Computed values

RhPd5 (space group P4/mmm), -2% biaxial strain in the (100) plane
functional: PBEsol
V/N: 14 Å^3/atom